Crystal, Case, Theory, Remark, Result
amorphous InGaZnO4 (a-InGaZnO4), "Ga atom (with a share of the trapped electrons; neighbours O at 1.84, 1.91 and 1.91 Å; nearest metal In at 2.64 Å; 1.71 Å from the defect) at an O vacancy holding one H (charge -1; as H on metal; the missing O was bonded to 1 In, 1 Ga and 1 Zn; nearest metals In at 1.6 Å, Ga at 1.7 Å, Zn at 2.5 Å, Zn at 2.7 Å and Ga at 3.7 Å)", LAK ΔSCF on r2SCAN geometries, "not checked against measurements; a learned potential made the glass; metals trap two of the electrons, and in HSE06 such forms are almost never as stable as charge +1; without the cell's charged background, about 0.2 eV higher per unit of positive charge", core-electron binding energy shift ΔCEBE of Ga 2p from the Ga mean in the defect-free film -0.16 eV
wurtzite GaN, "F(N), charge +2, atom: Ga with 3 N at 1.88 to 1.89 Å and 1 F at 2.20 Å, 2.2 Å from the defect", HSE06 ΔSCF on r2SCAN geometries, "such values missed their lab check, which had only other elements", Ga 2p core-level shift relative to the perfect crystal 1.64 eV
β-Ga2O3, "F(O)-V(O) pair, charge +1, on the O site with 3 Ga at 1.84 to 1.94 Å, atom: Ga with 2 O at 1.87 to 1.89 Å, 1 F at 2.05 Å and 1 Ga at 2.49 Å, 1.5 Å from the defect", PBEsol ΔSCF on r2SCAN geometries, "such values missed their lab check, which had only other elements", Ga 2p BE shift referenced to the same crystallographic site in the pristine host 0.44 eV; Ga 2p BE shift referenced to the mean over Ga sites in the pristine host 0.51 eV
a-GaZnO (Ga:Zn = 1:2), "Ga atom (with a share of the trapped electrons; neighbours O at 1.90, 2.01 and 2.06 Å; nearest metal Zn at 2.57 Å; 1.47 Å from the defect) at an O vacancy (charge 0; the missing O was bonded to 1 Ga and 2 Zn; nearest metals Ga at 1.5 Å, Zn at 1.6 Å, Zn at 2.0 Å, Ga at 3.1 Å and Zn at 3.6 Å)", r2SCAN ΔSCF, not checked against measurements; a learned potential made the glass, core-electron binding energy shift ΔCEBE of Ga 2p from the Ga mean in the defect-free film -0.04 eV